We ran r2SCAN on MoNbW2C2 in No. 6 and found that its mean distance d_avg of the 3 nearest atoms from the Mo site is 2.124 Å.